First-principles data

| formula | symmetry | case | method | remark | result |
|---|---|---|---|---|---|
| Mo2Al3 | I4/mmm | at 3 GPa | PBEsol | - | density of states N(E) averaged over approximately E_F ± 0.2 eV 0.535 states/eV per atom |
| SrB2O4 | #66 | - | r2SCAN-L | - | electron effective mass 0.90 mₑ |
| AgH2OCl | Pmma | +2% biaxial strain in the (001) plane, other dimensions held | PBEsol | - | median photon energy hν for optical transitions 8.027 eV; strain energy 1.938 meV/atom; average of the two in-plane principal stresses (tension taken as positive) 1.479 GPa |
| Nb4W2RuCu | #166 | - | HISS | - | theoretical E_gap 0.0 eV |
| As3TeS2 | #164 | - | rev-vdW-DF2 | doubtful: the gap is so narrow that the bands may be crossed or inverted | theoretical E_gap 0.1 eV |
| ScTe2 | #71 | +1.5% uniaxial strain along [010], other dimensions held | LDA | - | density of states N(E) averaged over approximately E_F ± 0.2 eV 0.355 states/eV per atom |
| Zr3TaSi2 | P-3m1 | - | SG4 | - | formation enthalpy -0.6 eV/atom |
| Hg3STe2 | #5 | C2 order with 48% unlike pairs | HSE06 | doubtful: a label or description may not fit the structure that was computed | energy measured from that of the C2 ordering with an unlike-pair fraction of 38% 5.206 meV/atom |